DFT results

Within SevenNet-l3i5 (machine-learned potential), ordered ZrAgAl0.25Ga0.75 (space group Imm2) (remark: doubtful: the cell and its end members may not have kept one structure) is found to have an excess enthalpy over a mechanical mixture of P-6m2 ZrAgAl and P-6m2 ZrAgGa of -3.236 meV atom⁻¹. Within r²SCAN, Zr4Ag4Al3Ga (space group Imm2) (remark: doubtful: the cell and its end members may not have kept one structure) is found to have an excess enthalpy over a mechanical mixture of P-6m2 ZrAgAl and P-6m2 ZrAgGa of -0.247 meV atom⁻¹.